| compound | case | method | remark | base-10 logarithm of the per-site net rate in s⁻¹ at 150 °C, assuming no competing reactions | base-10 logarithm of the per-site net rate in s⁻¹ at 250 °C, assuming no competing reactions | base-10 logarithm of the per-site net rate in s⁻¹ at 350 °C, assuming no competing reactions |
|---|---|---|---|---|---|---|
| amorphous SiO2 with 4.1 OH per nm² | reaction O-H* + RuCp2 → O-Ru(C5H5)* + CpH (RuCp2 = bis(cyclopentadienyl)ruthenium) at a full inhibitor layer of acetic acid (bound by AcOH + OH* → C2H3O2* + H2O; 3.4 per nm²), 1.45 nm² cell, gas at 10 Pa | transition-state theory on optB88-vdW//r²SCAN+rVV10 | not checked against measurements; an unconfirmed saddle; one patch of a glass that a learned potential made; the separated products may be too high; the slab has a lower form; with estimated vibrations | -28.5 | -23.2 | -19.6 |